- CaRh$_{3}$Ge$_{2}$ (P6/mmm, no. 191), uniaxially strained by -3% along [0001]: HISS V/N 16.8 Å^3/atom
- GeTi$_{3}$O$_{8}$ (P2/m, no. 10): DFT (PBEsol) low-frequency dielectric constant 127.0
- V4SiSe8 (F-43m): r2SCAN meta-GGA magnetic moment 0.60 Bohr magnetons per atom
- C$_{9}$H$_{3}$BCl$_{4}$F$_{2}$N$_{2}$ (P$\bar{1}$, no. 2), P = 1.5 GPa: HISS calculated direct gap E$_{g}$,dir 2.240 eV
- C$_{22}$H$_{32}$S$_{4}$ (P$\bar{1}$, no. 2): SCAN+rVV10 reciprocal of the direction-averaged inverse hole effective mass 2.014 m_e
- VW$_{2}$ (I4/mmm, no. 139), constrained to the VMn$_{2}$ lattice: OFR2 average DOS within approximately ±0.2 eV of the Fermi level 0.394 states/eV per atom, Fermi velocity averaged over the Fermi surface 9.321 10⁵ m/s
- Ni$_{4}$Cu$_{5}$Al$_{3}$ (P3m1, no. 156): r2SCAN+rVV10 calculated band-gap energy 0.00 eV
- IrPt$_{4}$Ag$_{3}$ (P3m1, no. 156), (0001)-plane biaxial strain: +0.5%: DFT (PBEsol) (remark: doubtful) magnetic moment 0.03 Bohr magnetons per atom
- MgCdGe$_{2}$P$_{3}$As (P1, no. 1): DFT (PBEsol) formation enthalpy -0.18 eV atom⁻¹
- ordered Sn$_{0.25}$Si$_{0.75}$ (Pmmn, no. 59): PET-OMAD-S (machine-learned potential) V/N 23.2 Å^3/atom
- Co4PtFe (Pmm2): LAK magnetic moment 1.81 Bohr magnetons per atom
- ordered Ti$_{0.8}$Zr$_{0.2}$Te$_{2}$ (P$\bar{3}$m1, no. 164): optB88-vdW (remark: doubtful: it includes the strain energy of another functional's geometry) formation enthalpy -0.75 eV atom⁻¹
- NbIr (P4/mmm): DFT (PBEsol) average DOS within approximately ±0.2 eV of the Fermi level 0.805 states/eV per atom, Fermi velocity averaged over the Fermi surface 6.273 10⁵ m/s
- Cs$_{2}$AgAuS$_{2}$ (P$\bar{6}$m2, no. 187): PET-MAD-S 1.6 (machine-learned potential) lowest zone-center optical phonon frequency (negative if imaginary) 20.15 cm⁻¹
- Ti2C (P-3m1): PET-MAD-S 1.6 (machine-learned potential) formation enthalpy -0.80 eV atom⁻¹
- LiFeBr$_{2}$I$_{2}$ (C2, no. 5), (001)-plane biaxial strain: -1.5%: DFT (PBEsol) electron effective mass m* 3.75 m_e